formula, method, remark, Hirshfeld (stockholder) charge of cobalt in the product [e]
gas-phase oxidative addition of CH4 to CoCl2 to form CoH(CH3)Cl2, ωB97X-D3(BJ), "spin-contaminated; a species has a lower, rearranged form", 0.24